DFT results

amorphous Al2O3 with 7.2 OH per 100 Å² of surface, reaction Mo(CO)6 → Mo(CO)5* + CO at a full inhibitor layer of 1,3-dimethylimidazol-2-ylidene (bound by IMe → IMe*; 0.9 per nm²), 1.11 nm² cell, gas at 10 Pa by transition-state theory on optB88-vdW//r2SCAN+rVV10 (remark: not checked against measurements; one patch of a glass that a learned potential made; the slab has a lower form; with estimated vibrations) => Arrhenius activation energy of the surface reaction starting from the adsorbed state at 250 °C 1.01 eV, log10[k(250 °C)/s⁻¹] for the adsorbed precursor state reacting 2.8, decadic logarithm of the reverse reaction rate constant, k in s⁻¹, at 250 °C 6.9, base-10 logarithm of the reactive sticking coefficient, 250 °C -5.0
amorphous SiO2 after drying, with exposed, strained Si and a free OH coverage of 1.4 per nm², reaction PH2(tBu) → C4H10P* + H* (by P-H scission, with the H going to the surface's O, opening one of the surface's Si-O bonds; PH2(tBu) = (tert-butyl)phosphine), 1.45 nm² cell, gas at 10 Pa by transition-state theory on r2SCAN+rVV10 (remark: this method missed its lab check on sticking probabilities; one patch of a glass that a learned potential made; the slab has a lower form) => Arrhenius activation energy of the surface reaction starting from the adsorbed state at 250 °C 0.93 eV, log10(A / s⁻¹) for the reaction from the adsorbed state at 250 °C 13.1, log10[k(250 °C)/s⁻¹] for the adsorbed precursor state reacting 4.1, decadic logarithm of the reverse reaction rate constant, k in s⁻¹, at 250 °C 3.4, log10 of the forward rate per site in s⁻¹ at 250 °C, ignoring the reverse reaction 2.0
bare W(110), reaction Hf(NMe2)4 → C8H23HfN4* + H* (by C-H scission; Hf(NMe2)4 = tetrakis(dimethylamido)hafnium) at a full inhibitor layer of ethanol (bound by EtOH → C2H5O* + ½ H2; 6.7 per nm²), 1.48 nm² cell, gas at 10 Pa by transition-state theory on r2SCAN+rVV10 (remark: not checked against measurements; an unconfirmed saddle; the inhibitors move aside, over an unknown barrier; with estimated vibrations) => Arrhenius activation energy of the surface reaction starting from the adsorbed state at 250 °C 1.97 eV, log10(A / s⁻¹) for the reaction from the adsorbed state at 250 °C 8.5, log10[k(250 °C)/s⁻¹] for the adsorbed precursor state reacting -10.5, base-10 logarithm of the reactive sticking coefficient, 250 °C -23.6
Ru (0001), bare, reaction Hf(OtBu)4 → C16H35HfO4* + H* (by C-H scission; Hf(OtBu)4 = tetrakis(tert-butoxo)hafnium) at a full inhibitor layer of ethanol (bound by EtOH → C2H5O* + ½ H2; 5.7 per nm²), less one molecule per cell,, 1.57 nm² cell, gas at 10 Pa by transition-state theory on r2SCAN+rVV10 (remark: not checked against measurements; an unconfirmed saddle; the inhibitors move aside, over an unknown barrier; with estimated vibrations) => Arrhenius activation energy of the surface reaction starting from the adsorbed state at 250 °C 0.76 eV, log10(A / s⁻¹) for the reaction from the adsorbed state at 250 °C 11.4, log10[k(250 °C)/s⁻¹] for the adsorbed precursor state reacting 4.0, decadic logarithm of the reverse reaction rate constant, k in s⁻¹, at 250 °C 6.9, base-10 logarithm of the reactive sticking coefficient, 250 °C -9.2
clean (100) surface of TiN, reaction RuO4 → RuO3* + O* at a full inhibitor layer of HCOOH (bound by HCOOH → CHO2* + ½ H2; 5.6 per nm²), less one molecule per cell,, 1.78 nm² cell, gas at 10 Pa by transition-state theory on rev-vdW-DF2//r2SCAN+rVV10 (remark: not checked against measurements; with estimated vibrations) => Arrhenius activation energy of the surface reaction starting from the adsorbed state at 250 °C 0.59 eV, log10[k(250 °C)/s⁻¹] for the adsorbed precursor state reacting 7.5, decadic logarithm of the reverse reaction rate constant, k in s⁻¹, at 250 °C 11.5, log10 of the forward rate per site in s⁻¹ at 250 °C, ignoring the reverse reaction 4.3
amorphous MoO3 with 4.1 OH per nm² (a model of molybdenum's native oxide), reaction O-H* + Ru(dmbd)(CO)3 → O-Ru(CO)3(dmbd·H)* (Ru(dmbd)(CO)3 = tricarbonyl(2,3-dimethylbutadiene)ruthenium), 1.46 nm² cell, gas at 10 Pa by transition-state theory on rev-vdW-DF2//r2SCAN+rVV10 (remark: this method missed its lab check on sticking probabilities; a lower path may exist; a structure isn't fully relaxed; an electron probably moves on adsorption; one patch of a glass that a learned potential made; the path was followed in a higher electronic state) => Arrhenius activation energy of the surface reaction starting from the adsorbed state at 250 °C 0.64 eV, log10[k(250 °C)/s⁻¹] for the adsorbed precursor state reacting 7.3, log10 of the forward rate per site in s⁻¹ at 250 °C, ignoring the reverse reaction -0.6
amorphous Ta2O5 with 4.7 OH per 100 Å² of surface, reaction O-[C3H9Si]* + HfCl4 → O-HfCl3* + [C3H9Si]Cl at a full inhibitor layer of (dimethylamino)trimethylsilane (bound by SiMe3(NMe2) + H* → SiC3H9* + C2H7N; 3.9 per nm²), 1.27 nm² cell, gas at 10 Pa by transition-state theory on rev-vdW-DF2//r2SCAN+rVV10 (remark: not checked against measurements; a higher saddle may lie on the way; one patch of a glass that a learned potential made; the slab has a lower form; with estimated vibrations) => Arrhenius activation energy of the surface reaction starting from the adsorbed state at 250 °C 2.41 eV, log10[k(250 °C)/s⁻¹] for the adsorbed precursor state reacting -11.1, decadic logarithm of the reverse reaction rate constant, k in s⁻¹, at 250 °C 1.9, base-10 logarithm of the reactive sticking coefficient, 250 °C -24.8
OH/NH-covered β-Si3N4(0001), with 6.0 OH nm⁻² and 6.0 NH nm⁻², reaction C3H9Si* + H2 → C3H10Si + H* at a full inhibitor layer of (dimethylamino)trimethylsilane (bound by SiMe3(NMe2) + H* → SiC3H9* + C2H7N; 2.0 per nm²), 1.50 nm² cell, gas at 10 Pa by transition-state theory on optB88-vdW//r2SCAN+rVV10 (remark: r2SCAN+rVV10 missed its lab check on layers' densities and losses; the slab has a lower form) => Arrhenius activation energy of the surface reaction starting from the adsorbed state at 250 °C 2.63 eV, log10[k(250 °C)/s⁻¹] for the adsorbed precursor state reacting -15.8, decadic logarithm of the reverse reaction rate constant, k in s⁻¹, at 250 °C -2.1, Arrhenius desorption energy E_des of the gaseous product, T = 250 °C 0.47 eV, log10(k_des/s⁻¹) of the gaseous product at 250 °C 11.2, base-10 logarithm of the reactive sticking coefficient, 250 °C -27.9
Pt (111), bare, reaction Ru(dmbd)(CO)3 → Ru(dmbd)(CO)2* + CO* (Ru(dmbd)(CO)3 = tricarbonyl(2,3-dimethylbutadiene)ruthenium), 1.07 nm² cell, gas at 10 Pa by transition-state theory on rev-vdW-DF2//r2SCAN+rVV10 (remark: this method missed its lab check on sticking probabilities; its electronic state is in doubt; the adsorbed molecule has a nearly broken bond) => Arrhenius activation energy of the surface reaction starting from the adsorbed state at 250 °C 0.17 eV, log10[k(250 °C)/s⁻¹] for the adsorbed precursor state reacting 11.3
hydroxylated m-ZrO2(-111) slab carrying 4.5 bridging OH per nm², reaction O-H* + Ru(EtCp)2 → O-Ru(EtCp)* + EtCpH (Ru(EtCp)2 = bis(ethylcyclopentadienyl)ruthenium) at a full inhibitor layer of acetic acid (bound by AcOH + OH* → C2H3O2* + H2O; 4.5 per nm²), less one molecule per cell,, 1.33 nm² cell, gas at 10 Pa by transition-state theory on r2SCAN+rVV10 (remark: not checked against measurements; with estimated vibrations) => Arrhenius activation energy of the surface reaction starting from the adsorbed state at 250 °C 3.00 eV, log10(A / s⁻¹) for the reaction from the adsorbed state at 250 °C 12.5, log10[k(250 °C)/s⁻¹] for the adsorbed precursor state reacting -16.4, decadic logarithm of the reverse reaction rate constant, k in s⁻¹, at 250 °C 5.4, base-10 logarithm of the reactive sticking coefficient, 250 °C -24.8
H/Si(100)-(2×1) at one H per dimer atom, reaction Si-H* + MoO2Cl2 → Si-Cl* + MoHO2Cl at a full inhibitor layer of butylphosphonic acid (bound by BuPO3H2 + H* → PC4H10O3* + H2; 5.1 per nm²), less one molecule per cell,, 1.18 nm² cell, gas at 10 Pa by transition-state theory on rev-vdW-DF2//r2SCAN+rVV10 (remark: not checked against measurements; from a constrained structure, not a true saddle; with estimated vibrations) => Arrhenius activation energy of the surface reaction starting from the adsorbed state at 400 °C 1.59 eV, log10[k(400 °C)/s⁻¹] for the adsorbed precursor state reacting 1.3, decadic logarithm of the reverse reaction rate constant, k in s⁻¹, at 400 °C 5.1, base-10 logarithm of the reactive sticking coefficient, 400 °C -11.6
Mo (110), bare, reaction Ru(tmm)(CO)3 → Ru(tmm)(CO)2* + CO* (Ru(tmm)(CO)3 = tricarbonyl(trimethylenemethane)ruthenium) at a full inhibitor layer of butanal (bound by butanal → C4H7O* + ½ H2; 5.9 per nm²), less one molecule per cell,, 1.54 nm² cell, gas at 10 Pa by transition-state theory on optB88-vdW//r2SCAN+rVV10 (remark: not checked against measurements; from a constrained structure, not a true saddle; the inhibitors move aside, over an unknown barrier; the top may be a constrained point on the way into the layer; with estimated vibrations) => Arrhenius activation energy of the surface reaction starting from the adsorbed state at 250 °C 1.86 eV, log10[k(250 °C)/s⁻¹] for the adsorbed precursor state reacting -6.9, base-10 logarithm of the reactive sticking coefficient, 250 °C -20.9